{"compound": "BeZn4Se3Te2", "space_group": "Imm2", "system": "(100) surface, 6.1 Å film", "method": "hybrid DFT (HSE06)", "conduction band minimum below the vacuum level [eV]": 3.56}
{"compound": "Bi2Se3", "space_group": "P21/m", "system": "(100) surface, 21.7 Å film", "method": "DFT (r2SCAN)", "conduction band minimum below the vacuum level [eV]": 4.47}
{"compound": "ZrSeTe", "space_group": "P21/m", "system": "sheet, 1 layer", "method": "DFT (r2SCAN)", "conduction band minimum below the vacuum level [eV]": 5.01}
{"compound": "GaSF", "system": "nanosheet", "method": "DFT (r2SCAN)", "remark": "doubtful", "conduction band minimum below the vacuum level [eV]": 3.31}
{"compound": "Sr5Se4Te(100)", "space_group": "No. 87", "system": "14.9 Å thin film", "method": "HSE12s+SOC", "conduction band minimum below the vacuum level [eV]": 2.14}
{"compound": "Rb2NaAs(11-20)", "space_group": "No. 194", "system": "10.8 Å thin film", "method": "DFT-PBEsol", "conduction band minimum below the vacuum level [eV]": 2.47}
{"compound": "AcZnAsO(101)", "space_group": "No. 129", "system": "7.6 Å thin film", "method": "hybrid DFT (HSE06)", "conduction band minimum below the vacuum level [eV]": 1.46}
{"compound": "Mg2Zn3S4Te(11-20)", "space_group": "No. 160", "system": "7.9 Å thin film", "method": "DFT (r2SCAN)", "conduction band minimum below the vacuum level [eV]": 3.22}
{"compound": "NaPrS2", "space_group": "R-3m", "system": "(11-20) surface, 6.1 Å film", "method": "DFT-PBEsol", "conduction band minimum below the vacuum level [eV]": 3.19}
{"compound": "NaLi2LaP2", "space_group": "P-3m1", "system": "(11-20) surface, 4.3 Å film", "method": "optB88-vdW", "conduction band minimum below the vacuum level [eV]": 2.23}
{"compound": "InSnBr3(0001)", "space_group": "No. 148", "system": "14.2 Å thin film", "method": "HLE17", "conduction band minimum below the vacuum level [eV]": 3.20}
{"compound": "Ag2S3(100)", "space_group": "No. 43", "system": "12.0 Å thin film", "method": "HISS", "conduction band minimum below the vacuum level [eV]": 4.08}